Al2Lu5O2Y (I4/mmm) by r2SCAN -> average DOS within approximately ±0.4 eV of the Fermi level 0.589 states/eV per atom, maximum phonon frequency at Γ (simulation cell) 434.4 cm^-1, excess enthalpy over a mechanical mixture of Pm-3m Y3AlO and Pm-3m Lu3AlO -0.333 meV per atom
NiAs-type IrSn by PBEsol -> average DOS within approximately ±0.4 eV of the Fermi level 0.458 states/eV per atom